Simulation summary

HSE predicts that the Cr interstitial (Crᵢ) in zincblende aluminum phosphide has a shortest Cr–P separation, defect charge +2 of 2.37 Å and a shortest Cr–P separation, defect charge +1 of 2.43 Å. HSE predicts that Cr on B's site in zinc-blende BP (F-43m) has a shortest Cr–P separation, defect charge +1 of 2.17 Å, an off-center distance of the Cr dopant, charge state +1 of 0.16 Å, a shortest Cr–P separation, defect charge 0 of 2.19 Å, an off-center distance of the Cr dopant, charge state 0 of 0.13 Å, a shortest Cr–P separation, defect charge -1 of 2.18 Å and an off-center distance of the Cr dopant, charge state -1 of 0.10 Å.